A neutral Li interstitial in MgH6Cu3O6Cl2 [P-3m1] (36-atom cell, from the pure elements) was studied in DFT (r2SCAN), where its E_form equals -1.5 eV.
Within MACE-MPA-0 (machine-learned potential), ordered In0.6Ga0.4Sb [I-4m2] is found to have a C44 of 28.49 GPa, a Poisson's ratio from the Hill-averaged bulk and shear moduli of 0.301, a Vickers hardness (empirical model) of 3.076 GPa, a longitudinal wave speed cL in a polycrystal of 3.633 km/s, an aggregate shear-wave velocity VS of 1.939 km/s and a Debye temperature derived from elastic moduli of 200.1 K.
Within DFT (PBEsol), the (100) surface of CaRhP [I41md] (8.2 Å film) is found to have a surface energy of 1.2 J/m².
Sc5Rh4Sn [P4/mmm] was studied in DFT (r2SCAN), where its a equals 3.171 angstrom and its lattice parameter c equals 17.73 angstrom.
The (100) surface plane of Ru2CuAl3 [P4/nmm] (4.2 Å thick) was studied in DFT (PBEsol), where its theoretical band gap equals 0.0 eV.
Sc_Y in LaYSeS [R3m] (1 in every 7 substituted) was studied in r2SCAN+SOC, where its density of states N(E) averaged over approximately EF ± 0.4 eV equals 0.446 states/eV per atom.
The (100) surface plane of Co2Pt5Ni3 [C2/m] (8.1 Å thick) was studied in DFT (PBEsol), where its surface energy equals 2.6 J/m².
Na substituting for Cd in Cu2CdGeSSe3 [P1] (1 in 5) was studied in SOGGA (remark: doubtful: it includes the strain energy of another functional's geometry), where its substitution energy E_sub equals -0.4 eV.
Within DFT (LDA), Co2Ge3 [C2/c] is found to have a theoretical band gap of 0.0 eV.
Measurements on Mn3Ge (P63/mmc) find an ordered moment of 2 μB (hexagonal, for Mn, neutron diffraction). D019 Mn3Ge was studied in r2SCAN+rVV10, where its density of states N(E) averaged over approximately EF ± 0.4 eV equals 0.629 states/eV per atom, its spin polarisation near the Fermi level equals -23.02 % and its maximum site-projected spin moment equals 3.391 Bohr magnetons.
Within SCAN, the (010) surface plane of AcLaS4 [Cm] (5.2 Å thick) is found to have an E_vac − E_CBM of 2.4 eV.
Within PET-OMAD-S (machine-learned potential), Ti6In6PN2 [C2/m] is found to have an E_f of -0.8 eV per atom.